With r2SCAN, we obtain for Ni2In-type MnNiGa a density of 7.82 g/cm³, a cohesive energy of 3.94 eV/atom and a states at Fermi level of 0.392 per eV per atom. With r2SCAN+rVV10, we obtain for monoclinic CdAuSeCl (C2/m) a density of 7.26 g/cm³, an energy above competing phases of 138 meV/atom and a cohesive energy of 2.89 eV/atom. With r2SCAN+rVV10, we obtain for KLi5Se3 (P3m1) a density of 3.01 g/cm³, an energy above competing phases of 75 meV/atom and a cohesive energy of 3.25 eV/atom. Calculations on orthorhombic NaBaGe₂ (Pnma) with r2SCAN+rVV10 yield a density of 4.56 g/cm³, an energy above competing phases of 10 meV/atom, a cohesive energy of 3.40 eV/atom and a states at Fermi level of 0.55 per eV per atom. Calculations on hexagonal HfBe₂H₂ (P6/mmm) with rev-vdW-DF2 yield a density of 8.21 g/cm³, an energy above competing phases of 92 meV/atom and a states at Fermi level of 0.06 per eV per atom. With r2SCAN, we obtain for trigonal CaAlSn (P3m1) a density of 3.86 g/cm³, an energy above competing phases of 86 meV/atom, a cohesive energy of 3.39 eV/atom and a states at Fermi level of 0.32 per eV per atom. With r2SCAN+rVV10, we obtain for tetragonal ZrGeTe (P4/nmm) a density of 7.07 g/cm³, an energy above competing phases of -59 meV/atom, a cohesive energy of 5.10 eV/atom and a states at Fermi level of 0.18 per eV per atom. Experiment gives it a density of 7.51 g/cm³ (tetragonal, directly measured, not X-ray). With PBEsol, we obtain for orthorhombic Ca₄Ga₃Si₅ (Pmm2) a density of 3.44 g/cm³ and a states at Fermi level of 0.35 per eV per atom. With r2SCAN, we obtain for hexagonal ScAuSi (P-6m2) a density of 8.46 g/cm³, an energy above competing phases of -57 meV/atom, a cohesive energy of 4.83 eV/atom and a states at Fermi level of 0.12 per eV per atom. Calculations on monoclinic CuSnTaS₅ (P2₁/m) with r2SCAN yield a density of 4.91 g/cm³, an energy above competing phases of 35 meV/atom and a cohesive energy of 4.46 eV/atom. Calculations on rhombohedral BaTi(BO₃)₂ (R-3m) with r2SCAN yield a density of 4.21 g/cm³ and a cohesive energy of 6.66 eV/atom. With r2SCAN, we obtain for hilgardite-1A (Ca₂B₅O₉Cl·H₂O) (P1) a density of 2.68 g/cm³, an energy above competing phases of -3 meV/atom and a cohesive energy of 6.05 eV/atom. In experiments on Ca2B5O9Cl·H2O (P1), the density is 2.71 g/cm³ (hilgardite, triclinic, single crystal).